| Formula | Symmetry | Case | Method | Result |
|---|---|---|---|---|
| MgScCu$_{4}$ | F$\bar{4}$3m | silver-on-magnesium substitution (Ag$_{Mg}$), x_Ag = 12.5% | DFT (LDA) | N(E) within ~0.4 eV of E$_{F}$ 0.502 states/eV per atom |
| Fe$_{3}$Si$_{4}$ | C2/m | - | DFT-PBEsol | minimum interatomic distance 2.268 Å |
| Y5AuTe4 | - | (001) film, about 9 Å thick (on the ordered crystal's own axes), with Sc for the outermost Y | DFT-HSE06 | calculated electronic band gap 0.00 eV |
| (010)-oriented Au$_{2}$GaSn$_{2}$ surface | Cmc2$_{1}$ | 19.4 Å thin film | DFT-r2SCAN | average nearest-neighbor distance 2.687 Å; separation of the film's two opposite outermost atomic planes 17.13 Å; minimum interatomic distance 2.530 Å |